First-principles data

## zinc-blende gallium monoarsenide, Sn_Ga–H_i center, charge +1, spin 1/2, about C3v symmetry, nucleus: As with 4 Ga at 2.45 Å, 6.22 Å from the atom with the most spin, mean of 3 alike
r2SCAN on HSE06 geometries results
remark: this charge is never the stable one; the isotropic part lacks core polarization; in a test radical the isotropic part was over 25% off the all-electron value
Fermi contact hyperfine constant of ⁷⁵As: 21.6 MHz
⁷⁵As dipolar hyperfine coupling A_dip (A∥ = A_iso + 2A_dip): 7.51 MHz

## argutite (germanium(IV) oxide), As_Ge–N_O center, charge +1, spin 1/2, about Cs symmetry, nucleus: As with 5 O at 1.81 to 1.86 Å and 1 N at 1.88 Å, part of the defect, 1.88 Å from the atom with the most spin
r2SCAN on HSE06 geometries results
remark: the isotropic part lacks core polarization; in a test radical the isotropic part was over 25% off the all-electron value
Fermi contact hyperfine constant of ⁷⁵As: -85.7 MHz
⁷⁵As dipolar hyperfine coupling A_dip (A∥ = A_iso + 2A_dip): -4.20 MHz